Calculated properties

compound  symmetry  case  method  remark  result
Zr_Co defect 0.9 Å beneath the Co/Si-terminated (100) surface of CoSi  -  Zr relaxes off the site  r2SCAN+rVV10 on rescaled rev-vdW-DF2 geometries  the same calculation in rev-vdW-DF2 missed its lab check on pure metals; the slab may have a lower magnetic state; run without spin, though it may be magnetic; a host atom moved far off its site  segregation energy E_seg with respect to the same type of site at a depth of 4.3 Å (negative if this site is favoured) -3.61 eV
thermally activated ALD of MoSi2 on the silicon-terminated (10-11) plane of its hexagonal form, dosing Mo(C6H6)2 and then SiH3CH3  -  doses: 10 Pa for 2 s then 100 Pa for 10 s, with 5 s purges  a mean-field microkinetic model on rev-vdW-DF2 (worse than guessing on published processes)  this model missed its lab check; the model has no sink for the precursor's carbon, so any that stays limits growth; no growth of MoSi2, with solid C favoured; that may be false, as this functional puts deposition too far uphill; not yet steady  net number of Mo atoms deposited per unit area per cycle at 300 °C 0.0097 atoms/nm²; net number of Si atoms deposited per unit area per cycle at 300 °C 0.019 atoms/nm²
cubic scandium(III) oxide  Ia-3  N_{O} center, net spin 0 μB at charge +1 and 1 μB at charge 0  HSE  a lower electronic state was found; one vibration describes it poorly; such values missed their lab check  Huang–Rhys S of the final charge state +1 after a vertical transition at the geometry of charge state 0 28; effective phonon energy at charge +1, +1/0 configuration coordinate 79 meV; Huang–Rhys S of the final charge state 0 after a vertical transition at the geometry of charge state +1 79; effective phonon energy at charge 0, +1/0 configuration coordinate 46 meV
hydroxyl-terminated monoclinic HfO2(-111) with 2.3 terminal and 2.3 bridged OH per nm²  -  band of the O-H stretch of hydrogen-bonded OH bonded to two Hf (the 3rd highest in wavenumber of 3 such; one mode per cell) at the reacting site after the step O-H* + TiCl4 → O-TiCl3* + HCl, 1.3 nm² cell  GGA-PBEsol  such values missed their lab check in r2SCAN+rVV10; the product may have lower forms  band position (harmonic approximation) 2610 cm-1
2H-MoS2 (P63/mmc) with Te on 1% of the S sites (3.7×10²⁰ cm⁻³)  -  bulk layered crystal, periodic array of neutral dopants, at the undoped r2SCAN+rVV10 lattice, no spin-orbit coupling  LAK on r2SCAN+rVV10 geometries  not checked against measurements  number of delocalized host-band carriers per dopant atom 0.00
CdF2(111)  -  reaction CdI* + F* + HI(g) → CdI2* + HF(g) at a top Cd atom (originally bonded to 7 F), 1.50 nm² cell  RPBE//r2SCAN+rVV10  not checked against measurements; a state may be metastable  energy of reaction for ligand uptake -0.70 eV
MgO  Fm-3m  Sc on Mg's site next to Ti on Mg's site, charge 0, spin 3/2, about C2v symmetry, nucleus: O with 5 Mg at 2.09 to 2.14 Å and 1 Sc at 2.13 Å, 3.55 Å from the atom with the most spin, mean of 2 alike  HSE  -  isotropic hyperfine parameter a for ¹⁷O -0.69 MHz; anisotropic part b of the ¹⁷O hyperfine interaction (A∥ = a_iso + 2b) -0.54 MHz; ¹⁷O quadrupole coupling constant 0.52 MHz; EFG asymmetry parameter η 0.50; local spin population from Voronoi analysis 0.015 electrons; Np↑ − Np↓ in the atom's PAW sphere 0.002 electrons
gas-phase dissociative ionization e⁻ + GeMe2(NMe2) → GeMe2 + NMe2⁺ (rearranged) + 2 e⁻  -  -  CCSD(T)//ωB97X-D3(BJ)  not checked against measurements; a structure keeps a stray imaginary mode  thermodynamic threshold (T = 0 K) 7.82 eV
amorphous mixed oxide of indium, gallium and zinc in the atomic proportions 1:4:1  -  O atom (bonded to 3 Ga at 1.84 to 1.90 Å), defect-free, quenched sample 8  LAK on r2SCAN geometries  such values missed their lab check; a learned potential made the glass  oxygen-17 quadrupolar coupling C_Q 5.96 MHz
4H-SiC  P63mc  Nb on Si's site, 4H polytype, charge 0, spin 1/2, on the quasi-cubic site of Si, about C1 symmetry, nucleus: Si with 4 C at 1.86 to 1.89 Å, 3.21 Å from the atom with the most spin  HSE  not fully relaxed  local spin population from Voronoi analysis 0.019 electrons; atomic s spin population ρs (PAW sphere) 0.006 electrons; Np↑ − Np↓ in the atom's PAW sphere 0.006 electrons; atomic d spin population ρd (PAW sphere) 0.002 electrons
SiHI2 adsorbed on Ru/Si-terminated CsCl-type RuSi(110) precovered with 10.3 Si per nm²  -  0.97 nm² cell  rev-vdW-DF2  -  shortest Si-Si bond length at the adsorbate/surface interface 2.35 angstrom; I–Si bond length in the adsorbate 2.48 angstrom; Si–H bond length in the adsorbate 1.49 angstrom
a single Ag adatom on Pt(100)  -  -  GGA-PBEsol  the same calculation in r2SCAN+rVV10 missed its lab check on barriers  Ed (hopping, easiest direction) 0.597 eV; Ea (exchange mechanism, adatom with surface atom) 1.011 eV
regular Si-Si bond with 2 added H atoms near the SiO2/Si0.5Ge0.5(001) interface, Si0.5Ge0.5 strained to Si  -  1.6 Å into the Si0.5Ge0.5 from interface 1  r²SCAN  one site in one model; one charge is only metastable; the passivant doesn't stay bonded at the defect; the defect moves or rebonds away from this site; its rebonding leaves an atom further out short of a bond; its depth differs with its charge; the same calculation in HSE06 missed its lab check  +2/+1 CTL relative to the Si0.5Ge0.5 VBM -0.70 eV
clean W(110)  -  Cl atom (in ClOW; bonded to W, and to W of the surface) of reacted WOCl4 (split into ClOW (on W) and 3 × Cl (on W)), coverage 0.88 per nm²  RPBE ΔSCF on r2SCAN+rVV10 geometries  not checked against measurements; other products may be lower  ΔBE(Cl 2p3/2) vs. Cl bonded to W in WOCl4(g) (adsorbate-free surface work function Φ added) -2.17 eV
ordered Hf0.5Zr0.5O2  Pc  nearest-neighbor W_{Hf}–La_{Hf} pair, polar orthorhombic phase, Hf and Zr in alternate (001) planes, charge -2, spin 3/2, about C1 symmetry, nucleus: O with 1 Hf at 2.01 Å and 2 Zr at 2.02 to 2.15 Å, 2.91 Å from the atom with the most spin  r2SCAN on HSE06 geometries  -  ¹⁷O quadrupole coupling constant -0.97 MHz; local spin population from Voronoi analysis 0.027 electrons
reaction Ni(tmeda)Cl* + Al(CH3)2Cl2* → Ni(tmeda)(CH3)Cl* + Al(CH3)Cl2* on Al-terminated NiAl(100)  -  tmeda: tetramethylethylenediamine  optB88-vdW//rev-vdW-DF2  this method puts whole depositions too far uphill; a bond is so stretched that an adsorbate may be little more than its pieces  ΔE of reaction with adsorbates at infinite separation 0.35 eV
the first intermediate in the aqueous cleavage of the Si-O bond of Si(OH)3-OSiH3 (a cluster model of SiO2) by acid hydrolysis with H3O⁺  -  4 further explicit waters, etchant at 1 mol/L, associative path; at this point: adduct  B3LYP-D4/C-PCM  -  Si–O_LG distance (LG: leaving group) 1.702 angstrom
bare Co(0001)  -  reaction Cu(acac)2 → Cu(acac)* + acac* (dissociative adsorption), 0.84 nm² cell  r2SCAN+rVV10  -  zero-point vibrational contribution to the energy of reaction, with the separated reactants as the zero of energy and the product as the final state -0.11 eV
GaP (gallium(III) phosphide)  F-43m  substitutional Si on the P site at the Ga core of the Lomer edge dislocation, Burgers vector 1/2⟨110⟩, line along ⟨110⟩, glide plane (001), core structure: 5/7 ring, one defect per 15.4 Å of line  r²SCAN  the crystal between the cell's cores is strongly sheared  nearest-neighbor distance of Si at the dislocation core, charge state -1 2.42 angstrom; Löwdin charge on Si at the dislocation core in charge state -1 -0.04 e; distance r from the core center, most stable site, charge state -1 2.4 angstrom; ΔV/V (Voronoi) of its most favorable site in the clean core (q = -1) 24.3 %
amorphous mixed oxide of indium, gallium and zinc in the atomic proportions 4:1:1  -  In atom (bonded to 6 O; 2.59 Å from the defect) at two interstitial H from a split H2 (charge 0; as one H on metal and a hydroxyl; the metals nearest to either H are In at 1.8 Å, In at 2.6 Å, In at 2.6 Å, In at 2.6 Å and In at 2.7 Å)  LAK on r2SCAN geometries  such values missed their lab check, which had only other elements; a learned potential made the glass  QCC C_Q for In-115 -285 MHz
hafnon (hafnium orthosilicate)  -  nearest-neighbor P_{Si}–Al_{Si} pair, charge -1, spin 1/2, about C1 symmetry, nucleus: Al with 4 O at 1.72 to 1.73 Å, part of the defect, 3.75 Å from the atom with the most spin  DD-PBE0 on HSE06 geometries  this charge is never the stable one; the isotropic part lacks core polarization  isotropic component of the aluminum-27 hyperfine interaction -0.19 MHz; b(²⁷Al) = (A∥ − A_iso)/2 0.25 MHz
non-crystalline Ta2O5 carrying 4.7 OH per nm² of surface  -  surface O atom (bonded to 2 Ta, and to Ta of the adsorbate; 1.9 Å below the adsorbate-free surface's top heavy atom) beside the adsorbed product of the step O-Ta(NMe2)4* + H2O → O-Ta(NMe2)3(OH)* + HNMe2 (earlier: Ta(NMe2)5 binds at O-H and loses NMe2 as HNMe2), coverage 0.79 per nm²  HSE06 ΔSCF on r2SCAN+rVV10 geometries  its lab check passed, but had no case like this; one small patch, and a learned potential made the glass; the surface is metastable, as it has a lower form; the product may have lower forms  O 1s core ionization energy (relative to the vacuum level of the surface with no adsorbate, calibrated using one experimental peak) 535.30 eV; O 1s binding energy shift relative to the substrate peak -0.02 eV
clean TiN(100) surface  -  C atom (in C3H10NSi; bonded to 3 H and Si; one of 3 alike) of the adsorbed product of the step SiMe3(NHSiMe3) → SiMe3* + NHSiMe3*, coverage 0.86 per nm²  r2SCAN ΔSCF on r2SCAN+rVV10 geometries  not checked against measurements; the program warned about the relaxation's electronic state; the product may have lower forms  initial-state part of the C 1s shift (relative to C bonded to 3 H and Si in gaseous SiMe3(NHSiMe3), after adding the adsorbate-free surface's work function) -0.08 eV
one Zn atom on free-standing monolayer 1H-MoTe2 with one Mo vacancy  -  -  RPBE on r2SCAN+rVV10 geometries  not checked against measurements; a trap on the path costs more to leave  through-plane migration barrier across the sheet from the landing site 0.05 eV
clean InP(110) surface  -  surface In atom (bonded to 2 P, and to N of the adsorbate; 0.7 Å below the adsorbate-free surface's top heavy atom) beside reacted NF3 (split into N (on In and P), 2 × F (on P) and F (on In)), coverage 0.68 per nm²  HSE06 ΔSCF on r2SCAN+rVV10 geometries  its lab check passed, but had no case like this; other products may be lower  In 3d5/2 binding energy shift relative to the substrate peak 0.82 eV
Ru substituting for W at the coincidence interface of tetragonal WSi2(110) with Si-terminated 3C-SiC(111)  -  one solute atom per 0.71 nm², matched at 4:9 surface cells, rotated by 0.2°, SiC strained by -1.7% and -2.5%  r²SCAN  not checked against measurements; an idealized interface, with no sites tried inside the SiC  bulk-to-free-surface segregation energy of a substitutional solute, bulk WSi2 to WSi2 fracture surface (negative ⇒ segregation favoured) -2.23 eV
HNMe2 adsorbed on Ge(100)-(2×1), with one SH and one H on each dimer, and every SH on the same side of the row  -  coverage 0.78 per nm², intact  RPBE-D3//r2SCAN+rVV10  not checked against measurements; at best metastable, as a reacted form is lower in r2SCAN+rVV10  adsorbate binding energy Eb (more negative = stronger binding) -0.41 eV
monoclinic zirconium oxide  -  Sb_{Zr} center, charge +1  PBEsol (partly with r2SCAN force constants) + T-matrix  not checked against measurements; the defect's scattering is probably a little low; a charged defect's resonance can depend on the cell's size; the host's anharmonic force constants fit less well than usual  lowest resonant phonon-scattering frequency, sharp or broad, from the scattering phase shifts 2.3 THz
diffusion of subsurface O toward the Al/Ru-terminated RuAl(110) surface  -  the most weakly bound atom of an adsorbed layer of 10.5 O atoms/nm² (8 per cell), with the others left on the surface, from its most stable site up to 2.15 Å deep to that on the surface  r2SCAN+rVV10 + harmonic transition-state theory on rescaled rev-vdW-DF2 geometries and vibrations  not checked against measurements; the slab may have a lower magnetic state; the saddle leads to a state with another adatom moved  log₁₀ k (T = 200 °C, k in s⁻¹) 6.7; log₁₀ k (T = 300 °C, k in s⁻¹) 7.7; log₁₀ k (T = 400 °C, k in s⁻¹) 8.5
reaction in water in which HO2⁻ retains its O–O bond while cleaving the Si–N bond of a Si(CH2SiH3)(OH)2-NHSiH3 cluster used to model SiCN  -  3 further explicit waters, etchant at 1 mol/L, associative path  ωB97M-V/SMD//B3LYP-D4  this method missed its lab check; ωB97M-V's Si-N barriers are far below those from measured etch rates  Gibbs free energy of activation ΔG‡ at 25 °C for the greatest climb from the reactants or any previously reached minimum 59.7 kJ mol⁻¹; log10 of the per-bond transition state theory rate in s⁻¹ at 25 °C in 1 M etchant 2.3; base-10 logarithm of the second-order rate constant per bond in L/(mol·s) from the Eyring equation at 25 °C and infinite dilution 3.7
cubic strontium titanium oxide  Pm-3m  Gd_{Ti} center  DD-RSH-CAM  this method missed its lab check  maximum stable charge state 1 e; lower end of the stable charge-state range -1 e
clean Rh(111)  -  band of the antisymmetric C-H stretch of CH3 bonded to three Rh (2 modes per cell) at the reacting site after the step InMe3 → InMe2* + Me*, 1.0 nm² cell  rev-vdW-DF2  not checked against measurements; the product may have lower forms  IR intensity per cell with the field normal to the surface 0.0 km/mol